{"formula": "Nb2MoCo (110)", "sg": "Fm-3m", "case": "d_slab = 6.6 Å", "xc": "GGA-PBEsol", "density of states within about 0.2 eV of the Fermi level [states/eV per atom]": 1.150, "spin polarisation near the Fermi level [%]": -1.23, "largest spin moment on one atom [μB]": 1.133}
{"formula": "TaNbPd10Ag4", "sg": "Cmmm", "xc": "r²SCAN", "density of states within about 0.4 eV of the Fermi level [states/eV per atom]": 0.423, "energy of mixing from NbPd5Ag2 and TaPd5Ag2 in the I4/mmm structure [meV/atom]": 0.060}